the gas-phase dissociation MoEtCl → MoEt + Cl was studied in B2GP-PLYP-D3(BJ)//ωB97X-D3(BJ) (remark: not checked against measurements), where its bond dissociation energy (BDE) at 0 K equals 4.45 eV.
Within CCSD(T)//ωB97X-D3(BJ), the gas-phase dissociation SeH(OMe) → Se(OMe) + H (remark: not checked against measurements) is found to have a bond dissociation energy (BDE) at 0 K of 2.97 eV.